{"compound": "trigonal Co-Ni-Cu compound CoNi3Cu2", "space_group": "No. 164", "system": "(0001) slab, 6.1 Å slab", "method": "HSE", "remark": "doubtful: it includes the strain energy of another functional's geometry", "surface energy [J m-2]": 1.56}
{"compound": "orthorhombic Ca-Au-Ga compound Ca2AuGa", "space_group": "No. 38", "method": "SevenNet-l3i5 (machine-learned potential)", "remark": "doubtful: it relaxed to a cell whose proportions differ from the given one's by over 8%", "cell volume per atom [Å³ per atom]": 26.8}
{"compound": "La5RuSn2", "space_group": "Pbam", "system": "(010) surface, 12.5 Å film", "method": "GGA-PBEsol", "density of states N(E) averaged over approximately E_F ± 0.2 eV [states/eV per atom]": 0.981}
{"compound": "tetragonal Hf-Ti-Zr-Pd compound HfTiZr6Pd4", "space_group": "No. 107", "method": "PET-OMAD-S (machine-learned potential)", "enthalpy of formation [eV atom⁻¹]": -0.49}
{"compound": "V2CS2", "space_group": "P-3m1", "method": "r2SCAN+D3(BJ)", "enthalpy of formation [eV atom⁻¹]": -0.94}
{"compound": "orthorhombic CrSCl", "space_group": "No. 59", "method": "r2SCAN+rVV10", "maximum local spin moment [μ_B]": 2.885}
{"compound": "orthorhombic Pd-Au-In compound Pd3AuIn", "space_group": "No. 63", "method": "GGA-PBEsol", "enthalpy of formation [eV atom⁻¹]": -0.30}
{"compound": "rhombohedral copper molybdenum bromide (Cu2MoBr6)", "space_group": "No. 148", "method": "r2SCAN+rVV10", "cell volume per atom [Å³ per atom]": 25.5}
{"compound": "Hf5VC2N4", "space_group": "P3m1", "system": "neutral N vacancy (site 3 of 4), 48-atom cell", "method": "r²SCAN", "remark": "doubtful: the cells may differ in a second way, such as a distortion that only some of them made, so their differences needn't come from the stated change", "density of states N(E) averaged over approximately E_F ± 0.4 eV [states/eV per atom]": 0.291}
{"compound": "tetragonal GaAl2P2Sb", "space_group": "No. 119", "system": "(100) slab, 8.0 Å slab", "method": "r2SCAN+SOC", "surface energy [J m-2]": 0.75}
{"compound": "orthorhombic In7AlPAs7", "space_group": "No. 25", "system": "neutral As vacancy (site 2 of 7), 32-atom host supercell, chemical potentials taken from the elemental phases", "method": "r²SCAN", "remark": "doubtful: it includes the strain energy of another functional's geometry", "E_f [eV]": 2.47}
{"compound": "trigonal scandium indium nitride (ScIn2N3)", "space_group": "No. 164", "system": "Mg on the Sc site, 1 in every 4 substituted", "method": "mBEEF", "remark": "doubtful: it includes the strain energy of another functional's geometry", "substitutional energy [eV]": 3.43}
{"compound": "monoclinic Sr2AlGaP4O16", "space_group": "No. 12", "method": "r²SCAN", "theoretical density [g/cc]": 3.606, "mean nearest-neighbour distance [Å]": 1.644, "lattice constant a [Å]": 16.31, "b lattice parameter [Å]": 5.132, "unit-cell edge length c [Å]": 7.993, "angle β between the conventional lattice vectors a and c [degrees]": 116.2}
{"compound": "monoclinic silver copper oxide (AgCuO2)", "space_group": "No. 14", "system": "(001) slab, 7.2 Å slab", "method": "HISS+SOC", "work function Φ [eV]": 5.90}
{"compound": "trigonal NbW3Se7Te", "space_group": "No. 156", "system": "neutral W vacancy (site 2 of 3), 48-atom host supercell, chemical potentials taken from the elemental phases", "method": "optB88-vdW", "remark": "doubtful: it includes the strain energy of another functional's geometry", "E_f [eV]": 2.47}
{"compound": "monoclinic HgSbTeI", "space_group": "No. 8", "method": "GGA-PBEsol", "hole conductivity effective mass (directional harmonic mean) [mₑ]": 0.380, "G_VRH [GPa]": 12.28, "VRH-averaged elastic modulus E [GPa]": 30.64, "Poisson's ratio (Hill)": 0.248, "longitudinal sound velocity v_l (polycrystalline) [km s⁻¹]": 2.292}
{"compound": "monoclinic titanium tantalum selenide (TiTa2Se4)", "space_group": "No. 12", "system": "(010) slab, 8.5 Å slab", "method": "BEEF-vdW", "remark": "doubtful: it includes the strain energy of another functional's geometry", "surface energy [J m-2]": 1.01}
{"compound": "tetragonal Mg-Ti-Ta compound MgTiTa", "space_group": "No. 129", "system": "Mo on the Ta site, 1 in every 8 substituted", "method": "MS1", "density of states N(E) averaged over approximately E_F ± 0.4 eV [states/eV per atom]": 0.919}
{"compound": "SrZrPd2", "space_group": "P4/mmm", "system": "(110) surface, 9.6 Å film", "method": "mBEEF", "density of states N(E) averaged over approximately E_F ± 0.2 eV [states/eV per atom]": 0.702}
{"compound": "trigonal NaFeO6I", "space_group": "No. 149", "system": "(11-20) slab, 7.5 Å slab", "method": "GGA-PBEsol", "net magnetic moment μ [μ_B/atom]": 0.37}
{"compound": "V6RuPd", "space_group": "Pm-3", "system": "neutral Ru-on-V antisite, 32-atom cell, from the pure elements", "method": "HSE", "remark": "doubtful: it includes the strain energy of another functional's geometry", "E_f [eV]": 0.06}
{"compound": "orthorhombic Ge3C", "space_group": "No. 44", "method": "PET-OMat-S (machine-learned potential)", "θ_D from elastic constants [K]": 271.8}
{"compound": "Mg3BN3", "space_group": "P4/mmm", "system": "Sn substituting for B, 1 in 4", "method": "r²SCAN", "lattice constant a [Å]": 3.114, "unit-cell edge length c [Å]": 8.178, "average distance from the dopant site to its 2 nearest neighbors [Å]": 1.972, "relative variation of the volume per atom [%]": 6.223}
{"compound": "monoclinic Si2CGe", "space_group": "No. 12", "system": "(010) slab, 7.0 Å slab", "method": "GGA-PBEsol", "surface energy [J m-2]": 0.85}